the reaction CH3CH2C* → CH3CHC* + H* on Ru(10-11) | harmonic transition-state theory on RPBE//rev-vdW-DF2 | lg(k_fwd/s⁻¹) at 200 °C: 7.3 | lg(k_fwd/s⁻¹) at 300 °C: 8.3 | lg(k_fwd/s⁻¹) at 400 °C: 9.0 | log10 of the reverse rate constant in s⁻¹ at 300 °C, per site at unit coverages: 8.5